## bare Co(0001), intact adsorbed thiophene, coverage 1.19 per nm²
r²SCAN on r²SCAN+rVV10 geometries results
remark: at best metastable, as a reacted form is lower
work function with the adsorbate: 3.84 eV

## clean (110) surface of molybdenum, intact adsorbed Mo(NtBu)2(NMe2)2, adsorbed at an areal density of 0.65/nm²
r²SCAN on r²SCAN+rVV10 geometries results
remark: at best metastable, as a reacted form is lower
work function with the adsorbate: 3.18 eV